DFT results

Crystal, Space group, Theory, net magnetic moment μ [μ_B/atom]
orthorhombic CaTi₂N₃, No. 71, revTPSS, 0.0